Calculated properties

Calculations on an O atom (bonded to 1 In, 1 Ga and 2 Zn; 2.98 Å from the defect) at an O vacancy (charge 0; the missing O was bonded to 1 In and 2 Ga; nearest metals Ga at 1.5 Å, Ga at 1.7 Å, In at 2.4 Å, In at 3.2 Å and Ga at 3.6 Å) in amorphous InGaZnO4 (cooled at 3 K/ps) with HSE06 on r²SCAN geometries (remark: such values missed their lab check; a learned potential made the glass) yield a quadrupole coupling C_Q of ¹⁷O of 3.28 MHz.